[PBEsol+D3(BJ)] rhombohedral LaAlO3 (R-3c), +1.2% shear strain between [1-100] and [11-20]: calculated minimum vertical band gap = 3.726 eV; vs lab value: unstrained LaAlO3 (perovskite, R-3c): band gap = 5.6 eV
[HSE06] YNiCu (Pmma): lowest Γ-point phonon frequency excluding acoustic modes (imaginary reported as negative) = 69.61 1/cm
[PBEsol] V3MnGa2C2 (P3m1, no. 156): average volume per atom = 11.5 Å³/atom
[r²SCAN] WMnFeGa (F-43m, no. 216): lowest Γ-point phonon frequency excluding acoustic modes (imaginary reported as negative) = 169.8 1/cm
[PBEsol] ScPb2TaO6 (P4/mmm): average volume per atom = 13.3 Å³/atom
[WC] CuHg2AlSe4 (Cm, no. 8), +2% uniaxial deformation along [001]: strain-induced change in total energy = 1.197 meV/atom, applied uniaxial stress (σ > 0 for tension) = 0.781 GPa
[PBEsol+DMFT] FeCo5Zn2 (I4/mmm, no. 139): largest paramagnetic-state d-shell local moment at long times = 2.262 μB, largest unscreened (instantaneous) d-shell local moment = 2.577 μB
[BEEF-vdW] Cs2UO2I4 (C2/m, no. 12): ΔH_f = -2.02 eV per atom
[PET-OMat-S (machine-learned potential)] Fe3Ni4Si (I4/mmm): lowest Γ-point phonon frequency excluding acoustic modes (imaginary reported as negative) = 136.3 1/cm
[HSE06] Pd2Co8Ni (C2/m, no. 12) (remark: doubtful: it includes the strain energy of another functional's geometry): ΔH_f = -0.13 eV per atom
[PBEsol] Be3Cd3SeTe5 (P3m1): average volume per atom = 26.9 Å³/atom
[r²SCAN] CoPd2IrGe8 (C2, no. 5): density of states within about 0.4 eV of the Fermi energy = 0.294 states/eV per atom
[r²SCAN] ZrPdHg2 (P4/mmm, no. 123): average volume per atom = 19.9 Å³/atom
[HISS+SOC] MoPtTi (Cmmm, no. 65): density of states within about 0.2 eV of the Fermi energy = 0.636 states/eV per atom
[PET-OMat-S+D3(BJ) (machine-learned potential)] Y2InGaAl3Sb7 (Cm): bulk elastic modulus = 40 GPa
[HSE06+D3(BJ)] alpha-tetrathiafulvalene (C6H4S4) (P21/c), +0.5% biaxial strain in the (001) plane: calculated bandgap energy = 2.22 eV